DFT results

MnRhSe4 (P2/m) by HSE => calculated band gap 0.00 eV
monoclinic MgSbS₂Br (No. 12) by HSE => calculated band gap 2.63 eV
Cs2NaPrF6 (Fm-3m) by r²SCAN (remark: 4f levels left out) => calculated band gap 7.69 eV
BaEuF5 (C2/c) by HSE => calculated band gap 5.31 eV
cubic MnCaF₆ (No. 225) by r2SCAN+U => calculated band gap 3.86 eV
hexagonal Sc₄C₂PS (No. 187) by r²SCAN => calculated band gap 0.00 eV
Cs3ScV2O8 (P-3m1) by HSE => calculated band gap 4.70 eV
Cs3Pu(PO4)2 (C2/m) by r²SCAN => calculated band gap 1.20 eV
SrInF5 (C2/c) by HSE => calculated band gap 7.34 eV
monoclinic WTlOCl₄ (No. 12) by HSE => calculated band gap 0.73 eV
monoclinic In₂Mg₇Ba₃ (No. 10) by r²SCAN => calculated band gap 0.00 eV
rhombohedral AgSb₂TeSe₃ (No. 166) by HSE => calculated band gap 0.00 eV
rhombohedral Au₆PdBa₂Si (No. 166) by r²SCAN => calculated band gap 0.00 eV
K2PbMgCl6 (P21/c) by r2SCAN+rVV10 => calculated band gap 4.58 eV
monoclinic Fe₂Ag₅F₁₂ (No. 12) by HSE => calculated band gap 1.94 eV
orthorhombic TiCl₂F (No. 71) by HSE => calculated band gap 2.64 eV